First-principles data

At the PBEsol on HSE06 geometries level, substitutional Mo in diamond cubic Si (charge -1, spin 1/2, about D2d symmetry, nucleus: Mo with 4 Si at 2.41 Å, part of the defect and with the most spin) (remark: transition-metal guests' couplings missed their lab check; the orbital term is left out, and may be large) shows an isotropic ⁹⁵Mo hyperfine coupling a of 17.6 MHz and an axial ⁹⁵Mo hyperfine coupling b (A∥ = a + 2b) of -15.1 MHz.
According to r2SCAN on HSE06 geometries, Mo incorporated on the Hf sublattice in monoclinic HfO₂ (P2₁/c) (charge -3, spin 1/2, about C1 symmetry, nucleus: Mo with 5 O at 2.04 to 2.27 Å and 1 Hf at 2.74 Å, part of the defect and with the most spin) (remark: transition-metal guests' couplings missed their lab check; this charge is never the stable one; the orbital term is left out, and may be large) has an isotropic ⁹⁵Mo hyperfine coupling a of 106 MHz and an axial ⁹⁵Mo hyperfine coupling b (A∥ = a + 2b) of 21.1 MHz.